When a substitutional Se impurity at the S site (SeS) (next to 3 Hf and 3 Zr) in ordered Hf0.5Zr1.5CS in P3m1 (substituted fraction x = 1/8) is calculated with r²SCAN, the a-axis lattice constant is 3.421 angstrom, the cell parameter along the c axis is 12.20 angstrom, the average distance from the dopant site to its 6 nearest neighbors is 2.727 angstrom and the relative change in mean atomic volume is 0.851 %. We ran r2SCAN+rVV10 on PtSiS3 in C2/m and found that its hole effective mass mh* harmonically averaged over directions is 0.974 m_e and its median optical transition energy is 5.826 eV. When a substitutional Ge impurity at the As site (GeAs) (site 2 of 3) in Ga7P4As3 in Cm (substituted fraction x = 1/9) is calculated with HSE06, the calculated ε(lowest unoccupied) − ε(highest occupied) is 0.000 eV. We ran r²SCAN on the (100) surface of Rb2NaHgF6 in I4/m (6.1 Å film) and found that its density of states N(E) averaged over approximately EF ± 0.2 eV is 1.103 states/eV per atom. We ran r2SCAN+SOC on the (100) surface of BaPt2GeBi in P21/m (14.3 Å thick film) and found that its density of states N(E) averaged over approximately EF ± 0.2 eV is 0.473 states/eV per atom. When the (110) surface of FeCo3Ni2 in C2/m (9.6 Å film) is calculated with r²SCAN, the magnetic moment is 1.62 μB/atom. We ran r2SCAN+rVV10 on the (110) surface of LaSb in P4/mmm (14.6 Å film) (remark: doubtful) and found that its work function Φ is 3.50 eV. When a substitutional F impurity at the O site (FO) in iron sesquioxide (Fe2O3) in R-3c (4.17% F-doped) is calculated with HSE06 (remark: doubtful: the cells may be in different spin or electronic states, so their differences needn't come from the stated change), the M_tot per cell is 79 Bohr magnetons.